- TaTiAl8 [P2/m]: WC (remark: doubtful: it includes the strain energy of another functional's geometry) energy relative to the composition-weighted average of TiAl4 and TaAl4 in their R-3m forms -3.307 meV atom⁻¹